bare (0001)-oriented Ru, band of the antisymmetric deformation of CH3 bonded to Si (mixed with the umbrella of CH3 bonded to N; the higher in wavenumber of 2 such; 3 modes per cell) at the reacting site after the step SiMe3* → SiMe2* + Me* (earlier: SiMe3(NMe2) dissociates at its bond to NMe2), lateral cell size 1.0 nm² by r²SCAN+rVV10 (remark: not checked against measurements; the product may have lower forms) => infrared intensity (per cell, field normal to the surface) 0.4 km/mol
α-cristobalite SiO2(101) surface with 4.9 single silanol groups per nm², band of the bend of CH bonded to two C and Ru (mixed with the Si-O stretch of OH bonded to Ru and Si; the 5th highest in wavenumber of 5 such; 7 modes per cell) at the reacting site before the step O-Ru(C5H5)* + H2O → O-Ru(OH)* + CpH (earlier: RuCp2 binds at O-H and loses Cp as CpH), lateral cell size 1.6 nm² by DFT (PBEsol) (remark: not checked against measurements; rough, from few k-points) => infrared intensity (per cell, summed over both in-plane directions) 300 km/mol
bare (110)-oriented W, band of the C-O stretch of O bonded to C and two W (the higher in wavenumber of 2 such; one mode per cell) at the reacting site after the step Mo(CO)6 → Mo(CO)5* + CO*, lateral cell size 1.1 nm² by rev-vdW-DF2 (remark: not checked against measurements; the product may have lower forms) => infrared intensity (per cell, field normal to the surface) 6.9 km/mol
(001)-oriented silicon (2×1 surface, bare apart from the active site), band of the Si-H stretch of SiH bonded to three Si (one mode per cell) at the reacting site after the step SiH2* → SiH* + H* (bridging neighbouring atoms of two dimers in one row (Si and Ge)), lateral cell size 2.4 nm² by r²SCAN+rVV10 (remark: not checked against measurements; the product may have lower forms) => infrared intensity (per cell, field normal to the surface) 9.7 km/mol
hydroxylated monoclinic HfO2(-111), with 2.3 terminal OH and 2.3 bridging OH per nm², band of the Hf-O stretch of O bonded to three Hf and Mo (mixed with the Hf-O stretch of O bonded to Hf and Mo; Mo-O stretch of O bonded to three Hf and Mo; one mode per cell) at the reacting site before the step O-H* + O-MoO2Cl* → (O)2MoO2* + HCl (earlier: MoO2Cl2 binds at O-H and loses Cl as HCl), 1.3 nm² cell by DFT (PBEsol) (remark: not checked against measurements; other bonds also changed, which the equation doesn't show; less sure, as it couples to atoms that were held) => infrared intensity (per cell, field normal to the surface) 0.4 km/mol
a-Si3N4 with NH2 and NH surface densities of 4.3 and 4.3 nm⁻², band of the rock of NH2 bonded to Si (the higher in wavenumber of 2 such; one mode per cell) at the reacting site after the step N-H* + Hf(NMe2)4 → N-Hf(NMe2)3* + HNMe2, lateral cell size 1.2 nm² by r²SCAN+rVV10 (remark: not checked against measurements; one small patch, and a learned potential made the glass; the product may have lower forms) => infrared intensity (per cell, field normal to the surface) 16 km/mol
InGaZnO4 (amorphous, surface OH: 6.9 nm⁻²), band of the bend of OH bonded to Ga and In (mixed with the Al-O stretch of O bonded to Al and two Zn; the 3rd highest in wavenumber of 3 such; one mode per cell) at the reacting site after the step O-H* + O-AlCl2* → (O)2AlCl* + HCl (earlier: AlCl3 monomer binds at O-H and loses Cl as HCl), lateral cell size 1.2 nm² by DFT (PBEsol) (remark: not checked against measurements; one small patch, and a learned potential made the glass; other bonds also changed, which the equation doesn't show; the product may have lower forms) => infrared intensity (per cell, field normal to the surface) 0.7 km/mol
bare Mo(110), band of the C-O stretch of CO bonded to W (2 modes per cell) at the reacting site after the step W(CO)6 → W(CO)5* + CO*, 1.1 nm² cell by DFT (PBEsol) (remark: not checked against measurements; the product may have lower forms) => infrared intensity (per cell, field normal to the surface) 650 km/mol
bare Ir(111), band of the rock of CH3 bonded to N (mixed with the antisymmetric N-C stretch of CH3 bonded to N; the 3rd highest in wavenumber of 4 such; 5 modes per cell) at the reacting site after the step Hf(NMe2)4 → Hf(NMe2)3* + NMe2*, 1.0 nm² cell by rev-vdW-DF2 (remark: not checked against measurements; the product may have lower forms) => infrared intensity (per cell, field normal to the surface) 0.2 km/mol